First-principles data

AgY$_{4}$SeS$_{2}$ (No. 10) was studied in r2SCAN, where its second-order elastic constant C$_{44}$ equals 57.2 GPa, its second-order elastic constant C$_{55}$ equals 53.9 GPa, its second-order elastic constant C$_{66}$ equals 41.5 GPa, its second-order elastic constant C$_{15}$ equals -22.0 GPa, its second-order elastic constant C$_{25}$ equals 27.5 GPa and its second-order elastic constant C$_{35}$ equals -3.1 GPa.
Within r2SCAN+rVV10, BiAsSe$_{3}$ (No. 11) (remark: elastically unstable) is found to have a second-order elastic constant C$_{46}$ of -2.0 GPa.
praseodymium indate perovskite was studied in r2SCAN, where its second-order elastic constant C$_{11}$ equals 264 GPa, its second-order elastic constant C$_{12}$ equals 126 GPa, its second-order elastic constant C$_{13}$ equals 132 GPa, its second-order elastic constant C$_{22}$ equals 215 GPa, its second-order elastic constant C$_{23}$ equals 115 GPa and its second-order elastic constant C$_{33}$ equals 249 GPa.
Within r2SCAN, AlIrV$_{6}$ (No. 200) is found to have a second-order elastic constant C$_{11}$ of 379 GPa, a second-order elastic constant C$_{12}$ of 133 GPa and a second-order elastic constant C$_{44}$ of 85.0 GPa.
Be$_{3}$K$_{4}$O$_{5}$ (No. 15) was studied in r2SCAN, where its second-order elastic constant C$_{46}$ equals 6.7 GPa.
Within r2SCAN, Ba2Pd6InGa (R-3) is found to have a second-order elastic constant C$_{15}$ of 4.2 GPa.
Within r2SCAN+rVV10, Y$_{2}$GeSe (No. 141) is found to have a second-order elastic constant C$_{11}$ of 191 GPa, a second-order elastic constant C$_{12}$ of 21.9 GPa, a second-order elastic constant C$_{13}$ of 21.9 GPa, a second-order elastic constant C$_{33}$ of 168 GPa, a second-order elastic constant C$_{44}$ of 37.2 GPa and a second-order elastic constant C$_{66}$ of 41.6 GPa.
Within r2SCAN, Ba6Cu11F34 (P-1) is found to have a second-order elastic constant C$_{45}$ of 0.7 GPa, a second-order elastic constant C$_{46}$ of -0.2 GPa and a second-order elastic constant C$_{56}$ of 2.5 GPa.